First-principles data

Compound	Symmetry	Case	Theory	Remark	Surface energy [J/m2]
(100)-oriented orthorhombic Al₅P₂AsSb₂ surface	Imm2, orthorhombic	6.1 Å film	hybrid DFT (HSE06)	-	0.79
(101̄0)-oriented rhombohedral Ag₃Cu surface	R3̄m, rhombohedral	8.1 Å film	hybrid DFT (HSE06)	doubtful: it includes the strain energy of another functional's geometry	0.88
(001)-oriented monoclinic MgZnSi₂O₆ surface	C2/c, monoclinic	7.4 Å film	r2SCAN+D3(BJ)	-	1.67
(001)-oriented orthorhombic Ti₂TaSi₆ surface	C222, orthorhombic	13.1 Å film	HSE03	doubtful: it includes the strain energy of another functional's geometry	2.22
(010)-oriented orthorhombic TlF surface	Pmmn, orthorhombic	4.4 Å film	hybrid DFT (HSE06)	-	0.11
(001)-oriented tetragonal ordered Ge₀.₅Si₀.₅O₂ surface	P4̄2₁m, tetragonal	11.2 Å film	DFT (LDA)	doubtful: it includes the strain energy of another functional's geometry	2.95
(110)-oriented tetragonal Sc₂RuSn surface	P4/mmm, tetragonal	6.8 Å film	vdW-DF-cx	doubtful: it includes the strain energy of another functional's geometry	1.62
(101̄0)-oriented hexagonal Sc₆IrAs₂ surface	P6̄2m, hexagonal	12.6 Å film	HSE12s	doubtful: it includes the strain energy of another functional's geometry	0.85